Simulation summary

At the DFT-r2SCAN level, a free-standing [2-1-10] NW (diameter 1.03 nm) of Ti (P63/mmc, hexagonal) (14-atom repeat unit) (remark: a lower magnetic state may have been missed; magnetic here, unlike the bulk, perhaps spuriously) shows a maximum magnetic moment per atomic site of 1.18 μ_B, a min. on-site moment μ_min (negative if antiparallel to μ_max) of -0.98 μ_B and a sum of local magnetic moments per 14-atom cell of 3.65 μ_B.

According to r²SCAN+rVV10, the removal of one surface atom as TiF4(g) on initially bare anatase TiO2(001), after replacing 5.5 O per nm² by 2 F each (1.28 nm² cell) (remark: not checked against measurements; an upper bound; the starting surface has a lower form) has a lowest removal energy found among the sites, with any ligands supplied by the surface of 3.89 eV.

According to HSE06-D3(BJ)//r²SCAN+rVV10, the reaction O-H* + O-SiH(NMe2)2* → (O)2SiH(NMe2)* + HNMe2 (later ligand exchange; following O-H* + SiH(NMe2)3 → O-SiH(NMe2)2* + HNMe2; the grafted Si is bonded to one O of the surface) on hydroxylated m-HfO2(001) surface with 7.6 nm⁻² of bridging OH (A_cell = 1.06 nm²) has a computed thin-slab Eg including surface states prior to reaction of 4.68 eV, a highest occupied orbital energy E_HOMO of the unreacted slab (vacuum level at zero) of -5.93 eV, an E_LUMO − E_vac of the slab before reaction of -1.25 eV, a computed thin-slab band gap including surface states at the transition state of 4.27 eV, a computed band gap of the thin slab after the reaction step (surface states included, any gas-phase product removed) of 5.49 eV and a slab HOMO energy vs. vacuum after reaction (any gas-phase product removed) of -6.80 eV.

At the LAK on r²SCAN geometries level, a Zn atom (bonded to 4 O; 2.47 Å from the defect) at interstitial H (charge +1; as a hydroxyl; nearest metals Zn at 2.5 Å, Zn at 2.5 Å, Zn at 2.5 Å, Zn at 2.6 Å and Zn at 2.8 Å) in a-InGaZnO (In:Ga:Zn = 5:1:6) (remark: such values missed their lab check; a learned potential made the glass; includes a lasting rearrangement of the glass) shows a ⁶⁷Zn quadrupole coupling C_Q (eQV_zz/h) of 18.5 MHz.

At the optB88-vdW//rev-vdW-DF2 level, adsorbed (CH3)3CNH2 on Mo(110) (cyclopentadienyl precoverage 2.3 nm⁻²) (slab cell with a surface area of 1.75 nm²) (remark: the same calculation in rev-vdW-DF2 missed its lab check on clean surfaces; the clean surface's cell may differ in width) shows a coverage-induced change in adsorption energy from the clean surface (positive if weaker) of 0.24 eV.

According to HSE06 on r²SCAN geometries, an O atom (bonded to 2 In, 1 Ga and 1 Zn; 2.83 Å from the defect) at an O vacancy holding one H (charge +1; as H on metal; the missing O was bonded to 3 In; nearest metals In at 2.1 Å, In at 2.2 Å, In at 2.6 Å, Ga at 2.7 Å and Ga at 3.2 Å) in a-InGaZnO (In:Ga:Zn = 2:1:3) (remark: such values missed their lab check; a learned potential made the glass; the sign means little, as η is near 1) has a ¹⁷O C_Q of -1.52 MHz.

According to r²SCAN+rVV10, zincblende AlN with 8.33% of the anion sites occupied by As (fully relaxed Al48N44As4 supercell) (remark: not checked against measurements) has a relative energy (wurtzite phase = 0) of 44.3 meV per formula unit.

According to DFT-HSE06, the Sn–vacancy complex (SnIn–VIn) in CuAu-type GaInAs2 (ordered alloy, lowest-energy configuration for each charge state) (remark: it may have changed its form; not checked against measurements) has a Fermi level above EV at which the stable charge state changes between -1 and -2, with +2% biaxial strain in the (001) plane of 0.462 eV.